Calculated properties

PET-MAD-S 1.6 (machine-learned potential) predicts that MgAgGaTe3 in Cm, #8 has an energy of formation of -0.57 eV/atom.
r2SCAN gives wolframite-type FeVO4 in P2/c an energy of formation of -2.16 eV/atom. In experiments on FeVO4 (P-1), the formation enthalpy is -277.72 kcal/mol (298 K).